Calculated properties

B4 ZnO, Ag dopant on a Zn site neighboring an Al dopant on a Zn site (Ag(Zn)–Al(Zn)), charge +1, spin 1/2, about C1 symmetry, nucleus: Zn with 4 O at 1.95 to 2.03 Å, 3.35 Å from the atom with the most spin by PBEsol on HSE06 geometries (remark: the isotropic part lacks core polarization) -> isotropic hyperfine coupling constant of ⁶⁷Zn -6.33 MHz, ⁶⁷Zn dipolar hyperfine coupling T (A∥ = a_iso + 2T) -1.44 MHz